Simulation summary

a-InGaZnO (In:Ga:Zn = 1:1:2), O atom (neighbours Zn at 1.90 Å (which has 5 O), In at 2.04 Å (5 O), In at 2.09 Å (6 O)), defect-free, quenched sample 1, rearranged to a lower form, 1 eV broadening, energy scale calibrated to ZnO's measured peak / r²SCAN with half a core hole (remark: not checked against measurements; a learned potential made the glass) / σ$_{peak}$ (O K-edge absorption, 1st of 4 peaks): 0.84 Mb / maximum cross-section σ$_{max}$ of O K-edge absorption peak 2 of 4: 0.80 Mb / O K-edge NEXAFS cross section at the 3rd of 4 maxima: 0.78 Mb / photoabsorption cross-section σ at O K-edge peak 4 of 4: 0.54 Mb
polar orthorhombic (Pca21) HfO2 with Sc on 12.5% of the cation sites and F on 6.25% of the anion sites, stress-free, one quasi-random Hf28Sc4O60F4 cell / r²SCAN (remark: not checked against measurements) / one third of the trace of the optical dielectric tensor: 4.56